Computed values

With PET-OMat-S (machine-learned potential), we obtain for AuCu2AsTe4 (I-42m) (on the lattice of AgCu2AsTe4) (remark: without LO-TO splitting) a maximum zone-center phonon frequency (no LO-TO splitting) of 175 cm^-1.
Calculations on Sc2GaAlN4 (P4/mmm) with GGA-PBEsol yield a directional harmonic mean hole mass ⟨1/m<sub>h</sub>*⟩⁻¹ of 0.260 m_e, a Hill shear modulus of 159.7 GPa, a polycrystalline Young's modulus (Hill) of 384.8 GPa, an elastic modulus C<sub>11</sub> of 462.5 GPa and an elastic modulus C<sub>12</sub> of 66.54 GPa.
With HSE, we obtain for InAl<sub>2</sub>N<sub>3</sub> (P3m1, #156) (+1.5% uniaxial strain parallel to [0001]) a calculated band gap of 2.17 eV.
Calculations on Al<sub>6</sub>PAs<sub>5</sub> (C222, #21) (+1.5% biaxial strain parallel to (001), zero out-of-plane strain) with DD-r2SCANH yield a calculated band gap of 2.22 eV.